Calculated properties

The (100) surface of BaY2ZnO5 (Pnma) (ending in 2 O over Y, from the bulk band edges) was studied in DFT (r2SCAN), where its ionization potential equals 4.35 eV.

the ZrHg3S2Cl6 (11-1) surface (P2_1/c) (top layer Hg, then Cl) was studied in r2SCAN+rVV10, where its filled surface states above valence top equals 0.89 eV, its empty surface states below conduction bottom equals 0.21 eV and its tensile surface stress averaged over directions equals 0.0 N/m.

Within r2SCAN on a learned potential's paths, Ni migration by the interstitial mechanism in Ni2HfSb (P63/mmc) (path: the easiest) is found to have a migration barrier of 2.33 eV.

Within r2SCAN+U, the (0001) surface of CaFe2O(BO3)2 (R32) (ending in half a plane of Ca over O3B) is found to have a filled surface states above valence top of 0.20 eV and a tensile surface stress averaged over directions of -0.8 N/m.

A vacancy on the S sublattice (V_S) in Pt2KS3 (R-3m) was studied in r2SCAN with HSE06 band edges, where its emission width at 300 K (electron capture at charge +1) equals 0.28 eV.

Within r2SCAN with HSE06 band edges, a vacancy on the O sublattice (V_O) in strontium gallate (P2_1) (Wyckoff position 2a at (0.43, 0.17, 0.26), chemical potentials most favourable to the defect) (remark: further charges may be stable) is found to have a formation energy with Fermi level in mid gap of 0.69 eV.

Within DFT (r2SCAN), the CoNb4P (001) surface (P4/mcc) (top layer a half layer of CoP, then 4 Nb) is found to have a tensile surface stress averaged over directions of 1.9 N/m.

The (0001) surface of LaInTeO6 (P312) (ending in half a plane of La over 3 O, from the bulk band edges) was studied in DFT (r2SCAN), where its electron affinity equals 1.76 eV.

Within RPA+ on r2SCAN's orbitals, Ru hopping between interstitial positions in indium(III) oxide (bixbyite, 2+ charge state) (remark: At the highest saddle the closed shell isn't the lowest electronic state; If the spin changes on the way, to 2 unpaired electrons, the barrier in r2SCAN could be as low as 2.16 eV; r2SCAN's gap at that k-point is only 0.24 eV in one structure, and the RPA is unsure at small gaps; this method missed its lab check) is found to have a migration barrier (in all three dimensions) of 2.88 eV.

Na on Sr's site in α-SrCN2 (Pnma) was studied in r2SCAN with HSE06 band edges (remark: further charges may be stable), where its unpaired electrons (charge 0) equals 1 and its unpaired electrons (charge -1) equals 0.00.

RhBa6O2 (C2/m) was studied in r2SCAN+rVV10, where its exfoliation energy without relaxing the layer equals 31.5 meV/Å², its layer spacing in the crystal equals 6.56 Å and its shortest contact between layers equals 4.59 Å.

Within DFT (r2SCAN), the titanium oxysulfate (021) surface (C2/c) (top layer O (out of TiO), then a half layer of O, S (out of O2S), 2 O, O, Ti, O, a half layer of O and S, from the bulk band edges) is found to have an ionization potential of 10.20 eV.

Within r2SCAN with HSE06 band edges, Na on the Mg site (Na_Mg) in MgNa4TeO6 (C2) (remark: further charges may be stable) is found to have a unpaired electrons (charge 0) of 1 and a unpaired electrons (charge -1) of 0.00.

Within r2SCAN+rVV10, the InSiSe3 (10-13) surface (P-31m) (top layer Se, then Se, a half layer of Si, Se, In, Se and Se) is found to have an outer atoms move out from slab middle (Se) of -0.07 Å.

the Ga3MgSr (001) surface (I-4m2) (top layer Ga, then MgGa) was studied in DFT (r2SCAN), where its work function equals 4.42 eV.

Within hybrid DFT (HSE06), a random alloy of Ag0.25Cu1.75CdSiS4 (Pmn21) is found to have a calculated band gap of 2.29 eV.